| compound | space group | theory | remark | result |
|---|---|---|---|---|
| Zr6Co16Ge7 | Fm-3m | r²SCAN | - | ΔH_f -0.40 eV per atom |
| VBAsO | P4/nmm | HSE06 | - | computed E_g 0.00 eV |
| C4H7Cl3O | P2_1/c | r2SCAN+rVV10 | - | mean net atomic charge of C from Bader analysis 0.31 e; mean net atomic charge of H from Bader analysis 0.08 e; mean net atomic charge of O from Bader analysis -1.22 e; mean net atomic charge of Cl from Bader analysis -0.19 e |
| NiPd3Te8 | C2/m | r2SCAN+rVV10 | - | Te 5p orbital occupancy per atom 4.1; DOS-weighted average of E − E_F over occupied Te 5p states -3.54 eV |
| Y3Ni4Ga4 | I-43m | r²SCAN | - | mean net atomic charge of Y from Bader analysis 1.59 e; mean net atomic charge of Ni from Bader analysis -0.66 e; mean net atomic charge of Ga from Bader analysis -0.53 e |
| ScRhPtIn | I-4m2 | r²SCAN | - | 3d-projected local density of states at the Fermi level per eV per scandium atom 0.34; 4d-projected local density of states at the Fermi level per eV per rhodium atom 0.22; 5d-projected local density of states at the Fermi level per eV per platinum atom 0.099; 5s-projected local density of states at the Fermi level per eV per indium atom 0.023; 5p-projected local density of states at the Fermi level per eV per indium atom 0.26 |
| NaTbS2 | R-3m | r2SCAN shifted to the HSE06 gap | 4f levels left out | energy at which direct absorption first reaches 1 per micrometre 4.03 eV; computed E_onset − E_g 0.85 eV; energy at which direct absorption first reaches 10 per micrometre 4.07 eV; α at 589 nm (direct transitions only) 0.00 per μm; photovoltaic efficiency limit of a 0.5 μm film from direct optical transitions 0.0 % |
| Ba3Tl4Sb4 | Immm | r2SCAN+rVV10 | - | CIELAB lightness L* 76; colour parameter a* 2; CIELAB yellow-blue coordinate b* 0.00; C* value in CIELAB color space 2 |
| K3Mg2MnF9 | P-3m1 | r2SCAN+U | - | atomic volume 13.3 A^3/atom |
| ordered Zr0.25Ti0.75Pd3 | P4/mmm | r²SCAN | - | real relative permittivity (n² − k²) at 633 nm 10; Im(ε) at 633 nm 52 |
| Ca5Sb2As2 | Cmce | r2SCAN+rVV10 | - | distance between nearest antimony atoms 2.82 Å; Ca–As nearest-neighbor distance 2.99 Å |
| Ti2Co2Ag | P4/mbm | r²SCAN | - | Ti 3d orbital occupancy per atom 3.0; DOS-weighted average of E − E_F over occupied Ti 3d states -1.97 eV; Co 3d orbital occupancy per atom 7.9; DOS-weighted average of E − E_F over occupied Co 3d states -1.85 eV; Ag 4d orbital occupancy per atom 9.7; DOS-weighted average of E − E_F over occupied Ag 4d states -5.26 eV |